Simulation summary

We ran PBE on the (001) surface plane of CoCu₂ (I4/mmm, tetragonal) (16.8 Å thick film) and found that its mean nearest-neighbour distance is 2.493 Å, its vertical distance between the film's topmost and bottommost nuclei is 14.88 Å and its smallest interatomic separation is 2.493 Å.

We ran PBE on the (010) surface of Sc2TiSiO7 (Cm) (13.0 Å film) and found that its electron affinity χ is 2.52 eV.

We ran PBE on the (100) surface plane of ordered GaP₀.₆As₀.₄ (I4̄m2, tetragonal) (5.9 Å thick film) and found that its mean nearest-neighbour distance is 2.397 Å, its vertical distance between the film's topmost and bottommost nuclei is 4.545 Å and its smallest interatomic separation is 2.363 Å.

We ran SCAN on the neutral aluminum vacancy (V_Al) (next to 4 P) in ordered AlP₀.₇₅As₀.₂₅ (Amm2, orthorhombic) (biaxial ε∥ = -1.2% on (001), 32 atoms/cell) (remark: doubtful: the moment doesn't fit the electron count, so bands are partly filled on this k-mesh) and found that its net spin magnetization integrated over the cell is 1.889 μ_B and its largest on-site spin moment is 0.238 μ_B.

We ran PBEsol on the (110) surface plane of TaMn₂Al (Fm3̄m, cubic) (4.2 Å thick film) and found that its net magnetization is 0.81 μB per atom.

When the neutral sodium vacancy (V_Na) in ordered NaMg₀.₅Zn₀.₅As (P4̄m2, tetragonal) (24-atom supercell at -2% equibiaxial strain parallel to (001), pure elements as reservoirs) is calculated with PET-OMat-S (machine-learned potential), the formation enthalpy is 1.25 eV.

We ran LDA on ordered Sb₂S₁.₅Te₁.₅ (C2/m, monoclinic) and found that its V/N is 27.0 Å^3/atom.

When ordered Cs₀.₅Rb₀.₅NiCl₃ (P6̄m2, hexagonal) is calculated with LDA (remark: doubtful: it includes the strain energy of another functional's geometry), the E_form is -1.37 eV/atom.

When the (112̄0) surface plane of delafossite PdCoO₂ (7.2 Å thick film) is calculated with PBE, the specific surface energy is 1.41 J/m2.

We ran PBE on ordered SnS₀.₇₅Se₀.₇₅Te₀.₅ (Pm, monoclinic) and found that its theoretical band gap is 0.00 eV.

We ran LDA on neutral antimony on the indium site (Sb_In) (next to 1 P and 3 Sb) in ordered InP₀.₅As₀.₂₅Sb₀.₂₅ (R3m, rhombohedral) (32-site supercell, all Δμ = 0 relative to the elemental phases) (remark: doubtful) and found that its formation enthalpy is 1.43 eV.

We ran PBE on LiAlSiGeO₆ (C2, monoclinic) and found that its density ρ is 3.629 g/cm3, its mean nearest-neighbour distance is 1.736 Å, its lattice parameter a is 9.864 Å, its lattice parameter b is 8.504 Å, its lattice constant c is 5.382 Å and its ∠(a, c) of the conventional cell is 110.8 degrees.

When the (010) surface plane of Hf₄CN (Cmmm, orthorhombic) (7.5 Å thick film) is calculated with SevenNet-l3i5 (machine-learned potential), the specific surface energy is 1.16 J/m2.

When the (112̄0) surface plane of BaNa₉ (P6̄m2, hexagonal) (5.8 Å thick film) is calculated with PBE, the vacuum work function is 2.66 eV.

When the (001) surface plane of Pt2Mo-type MoNi₂ (Immm, orthorhombic) (3.8 Å thick film) is calculated with PBEsol, the mean nearest-neighbour distance is 2.542 Å, the vertical distance between the film's topmost and bottommost nuclei is 2.534 Å and the smallest interatomic separation is 2.534 Å.

We ran LDA on nitrogen incorporated on the oxygen sublattice (N_O) (site 3 of 4) in ordered Ge₀.₇₅Si₀.₂₅O₂ (P2/m, monoclinic) (dopant: N, 6.25%) and found that its net spin magnetization integrated over the cell is 1 μ_B and its largest on-site spin moment is 0.839 μ_B.

When the (100) surface plane of ZrS₂ (Pca2₁, orthorhombic) (12.8 Å thick film) is calculated with LDA, the electron affinity χ is 3.40 eV.

We ran MACE-MPA-0 (machine-learned potential) on Pb₃Cd₂SeTe₄ (R3̄m, rhombohedral) and found that its lowest Γ-point phonon frequency excluding acoustic modes (imaginary reported as negative) is 22.86 1/cm.

When the (010) surface plane of GeSiAs₂O (Cc, monoclinic) (12.7 Å thick film) is calculated with PBEsol, the mean nearest-neighbour distance is 1.986 Å, the vertical distance between the film's topmost and bottommost nuclei is 10.63 Å and the smallest interatomic separation is 1.643 Å.

When SrPbNb2O6 (Fm-3m) is calculated with PBEsol (remark: doubtful: the cell and its end members may not have kept one structure), the energy of mixing ΔE_mix (reference states: PbNbO₃ and SrNbO₃, both in space group Pm3̄m) is 0.233 meV/atom.

When a sheet of GeSb2SeTe3 (R3m) (2 layers) is calculated with LDA (remark: doubtful), the vacuum work function is 5.24 eV.

When strontium incorporated on the potassium sublattice (Sr_K) in KAgO₂ (Cmcm, orthorhombic) (dopant: Sr, 25%) is calculated with r2SCAN, the net spin magnetization integrated over the cell is 0.999 μ_B and the largest on-site spin moment is 0.208 μ_B.

We ran PBE on the (010) surface of CdHg2ZnS4 (Cm) (4.1 Å film) and found that its valence band maximum below the vacuum level is 5.83 eV.

We ran WC on the (0001) surface plane of Pt₂Ni (P3̄m1, trigonal) (12.9 Å thick film) (remark: doubtful: it includes the strain energy of another functional's geometry) and found that its specific surface energy is 1.59 J/m2.